When the aqueous cleavage of the Ge-O bond of Ge(OH)-OGeOH (a cluster model of GeO) by F⁻ (3 further explicit waters, etchant at 1 mol/L, associative path) is calculated with ωB97M-V/SMD//B3LYP-D4 (remark: this method missed its lab check), the electronic energy of the reactant complex relative to the isolated reactants is -38.9 kJ mol⁻¹, the electronic energy ΔE of the first intermediate (an adduct) with the separated reactants as zero is -68.1 kJ mol⁻¹, the electronic energy of the second saddle point (2 H transferred) relative to the separated-reactant asymptote is -39.4 kJ mol⁻¹, the Eel(INT2, adduct) − Eel(separated reactants) is -57.1 kJ mol⁻¹, the ΔE(TS3) vs. separated reactants (2 H transfers) is -37.8 kJ mol⁻¹ and the electronic energy change from the isolated reactants to intermediate 3 (adduct) is -71.4 kJ mol⁻¹.